Calculated properties

Mg₃S₂Te (space group Cmc2₁) by PBEsol → bulk modulus 50 GPa
Mo₄Nb₂Ta (space group R3m) by SevenNet-l3i5 (machine-learned potential) → bulk modulus 232 GPa
Y2Se3 (space group R-3c) by MACE-MPA-0+D3(BJ) (machine-learned potential) → bulk modulus 59 GPa
AlHg₂In₃Y₆ (space group I4mm) by PET-MAD-S 1.6 (machine-learned potential) → bulk modulus 59 GPa
GaPtZr (space group P6₃/mmc) by MACE-MPA-0 (machine-learned potential) → bulk modulus 141 GPa
Cd₂K₂OSe₂ (space group C2/m) by MACE-MPA-0 (machine-learned potential) → bulk modulus 22 GPa
Cs₂NaSe₃TaTe (space group Cm) by PBEsol → bulk modulus 14 GPa
Ni₂Si₂Sr (space group I4/mmm) by MACE-MPA-0 (machine-learned potential) → bulk modulus 65 GPa
TiCuAl6 (space group Fm-3m) by EAM (force field) → bulk modulus 81 GPa
O₄Y₂Zn (space group Fd-3m) by PBEsol → bulk modulus 129 GPa
AlAs₄GaIn₄P₂ (space group Cm) by SevenNet-l3i5+D3(BJ) (machine-learned potential) → bulk modulus 60 GPa
TiGe3C4 (space group P3m1) by GFN1-xTB (tight binding) → bulk modulus 158 GPa
TiMo2RuN2 (space group Imm2) by PBEsol → bulk modulus 281 GPa
Nb8Al (space group Fmmm) by SevenNet-l3i5 (machine-learned potential) → bulk modulus 172 GPa
SrIr2Si2 (space group I4/mmm) by PET-OMAD-S (machine-learned potential) → bulk modulus 115 GPa
Pb₃SSeTe₃Zn₂ (space group Cm) by PBEsol → bulk modulus 24 GPa
BaLu₂Se₅Zn (space group I4/mcm) by PET-MAD-S 1.6 (machine-learned potential) → bulk modulus 64 GPa
GeO₈Sb₂Sr (space group C2/m) by MACE-MPA-0 (machine-learned potential) → bulk modulus 50 GPa
Zn4Hg2Se2TeS3 (space group C2) by PBEsol → bulk modulus 62 GPa
Ag₂Au₃In (space group P-6m2) by PBEsol → bulk modulus 123 GPa
Ag₄CuSn (space group C2/m) by PBEsol → bulk modulus 109 GPa
NbMnFeSn (space group F-43m) by HSE06 → bulk modulus 225 GPa
BeMg₄S₃Te₂ (space group R3m) by PBEsol → bulk modulus 49 GPa
Hf3TaTi6Ir2 (space group R3m) by PBEsol → bulk modulus 160 GPa
Al₄Cu₂IrNi (space group Pmmm) by PBEsol → bulk modulus 165 GPa
ordered AgBr₁.₅Cl₀.₅ (space group Pm) by r2SCAN+D3(BJ) → bulk modulus 22 GPa
Fe₄RuTa (space group F-43m) by MACE-MPA-0 (machine-learned potential) → bulk modulus 161 GPa
Cu₂GaZr (space group P4/mmm) by PBEsol → bulk modulus 130 GPa
ordered Hf₀.₅Zr₀.₅Ag₅ (space group I4/mmm) by PBEsol → bulk modulus 116 GPa
ScCoRhSi2 (space group I-4m2) by PBEsol → bulk modulus 174 GPa
NbPdTa (space group P4/nmm) by PBEsol → bulk modulus 209 GPa
MgSc2InN (space group P4/mmm) by PBEsol → bulk modulus 103 GPa